Calculated properties

| formula | space group | system | functional | remark | result |
|---|---|---|---|---|---|
| SrAuAg | Pnma | (110) surface, 7.9 Å film | r2SCAN+SOC | - | density of states within about 0.2 eV of the Fermi level 0.404 states/eV per atom |
| Y6PSe3S2 (0 1 0) | C2/m | 5.9 Å film | r2SCAN+rVV10 | doubtful | density of states within about 0.2 eV of the Fermi level 0.520 states/eV per atom |
| ZrCuGa | F-43m | - | LDA | - | density of states within about 0.2 eV of the Fermi level 0.079 states/eV per atom |
| Mg2Zn2Al | - | (100)-oriented film, about 13 Å thick (on the ordered crystal's own axes) | GGA-PBEsol | - | density of states within about 0.2 eV of the Fermi level 0.437 states/eV per atom |
| Sr2P | R-3m | - | r2SCAN+rVV10 | - | density of states within about 0.2 eV of the Fermi level 0.462 states/eV per atom; mean Fermi velocity 3.813 10⁵ m/s |
| AgCu4Al2 (1 0 0) | I4/mmm | 6.0 Å film | GGA-PBEsol | doubtful: the cells may differ in a second way, such as a distortion that only some of them made, so their differences needn't come from the stated change | density of states within about 0.2 eV of the Fermi level 0.349 states/eV per atom |
| FeB-type HfSi (0 0 1) | - | 7.8 Å film | GGA-PBEsol | - | density of states within about 0.2 eV of the Fermi level 0.792 states/eV per atom |
| Pd2AsTe (11-20) | P-6m2 | 6.0 Å film | GGA-PBEsol | - | density of states within about 0.2 eV of the Fermi level 0.546 states/eV per atom |
| Ba2La4Sb3O2 (1 0 1) | I4/mmm | 14.5 Å film | GGA-PBEsol | - | density of states within about 0.2 eV of the Fermi level 0.665 states/eV per atom |
| Ca3Ir2Zn3 (0 0 1) | Cmcm | 22.2 Å film | MGGAC | - | density of states within about 0.2 eV of the Fermi level 0.293 states/eV per atom |
| La3RhNi2Sn3 | - | (10-10) film, about 13 Å thick (on the ordered crystal's own axes) | PBEsol+SOC | - | density of states within about 0.2 eV of the Fermi level 0.578 states/eV per atom |
| Ni4ZnAl3 (1 1 0) | P4/mmm | 8.1 Å film | r²SCAN | - | density of states within about 0.2 eV of the Fermi level 0.523 states/eV per atom |
| Lu2BiO2 (1 0 1) | I4/mmm | 10.9 Å film | HSEsol | doubtful | density of states within about 0.2 eV of the Fermi level 0.074 states/eV per atom |
| Fe3Ni4 | Immm | (110) surface, 10.1 Å film | r²SCAN | - | density of states within about 0.2 eV of the Fermi level 0.706 states/eV per atom; spin polarisation near the Fermi level -58.74 %; largest spin moment on one atom 3.244 μB |
| Y7Pt2Se2 (0 1 0) | Imm2 | 15.1 Å film | r2SCAN+SOC | - | density of states within about 0.2 eV of the Fermi level 0.906 states/eV per atom |
| InGeTe3 (0 1 0) | P21/m | 6.4 Å film | r²SCAN | doubtful | density of states within about 0.2 eV of the Fermi level 0.517 states/eV per atom |
| Ta3WC3 | R3m | - | HSE | - | density of states within about 0.2 eV of the Fermi level 0.388 states/eV per atom |
| Fe5Co6Si (0 0 1) | Immm | 17.7 Å film | GGA-PBEsol | - | density of states within about 0.2 eV of the Fermi level 0.762 states/eV per atom; spin polarisation near the Fermi level -46.71 %; largest spin moment on one atom 2.933 μB |
| Sc3Ru2NiSn3 | - | (10-10) film, about 13 Å thick (on the ordered crystal's own axes), with Hf for the outermost Sc | GGA-PBEsol | - | density of states within about 0.2 eV of the Fermi level 0.640 states/eV per atom |
| Y3Sb2S (11-20) | P-3m1 | 12.5 Å film | r²SCAN | - | density of states within about 0.2 eV of the Fermi level 0.337 states/eV per atom |
| BaGa (11-20) | P63/mmc | 14.0 Å film | HSEsol | doubtful | density of states within about 0.2 eV of the Fermi level 0.961 states/eV per atom |
| MgGa2 (1 1 0) | I4/mmm | 8.6 Å film | r2SCAN+SOC | - | density of states within about 0.2 eV of the Fermi level 0.377 states/eV per atom |
| Ba2SnBi2 (1 0 0) | P4/mbm | 16.8 Å film | MGGAC | - | density of states within about 0.2 eV of the Fermi level 0.344 states/eV per atom |
| Ba2Pt6AlP | R-3m | (11-20) surface, 9.8 Å film | GGA-PBEsol | - | density of states within about 0.2 eV of the Fermi level 0.572 states/eV per atom |
| Nb3MoCN2 (1 0 0) | Immm | 10.9 Å film | MVS | - | density of states within about 0.2 eV of the Fermi level 0.393 states/eV per atom |
| Sc3Ru3Ge2Si | P-62m | (10-10) surface, 17.9 Å film | vdW-DF2 | - | density of states within about 0.2 eV of the Fermi level 0.446 states/eV per atom |
| Sr3ZnIn (0 1 0) | Cmcm | 10.8 Å film | rev-vdW-DF2 | - | density of states within about 0.2 eV of the Fermi level 0.689 states/eV per atom |
| Ta8Co | I4/mmm | (110) surface, 6.8 Å film | HISS | - | density of states within about 0.2 eV of the Fermi level 0.828 states/eV per atom |
| CrIr2 (0 0 1) | Cmcm | 10.6 Å film | r²SCAN | - | density of states within about 0.2 eV of the Fermi level 1.024 states/eV per atom |
| CaMgAgGa | F-43m | - | HSEsol | - | density of states within about 0.2 eV of the Fermi level 0.404 states/eV per atom; mean Fermi velocity 8.361 10⁵ m/s |
| MgY5Sc4 (1 1 0) | P4/mmm | 9.7 Å film | HISS | - | density of states within about 0.2 eV of the Fermi level 1.437 states/eV per atom |
| BaCoSi2 | - | (100)-oriented film, about 10 Å thick (on the ordered crystal's own axes), with Ca for the outermost Ba | HSE | - | density of states within about 0.2 eV of the Fermi level 0.394 states/eV per atom |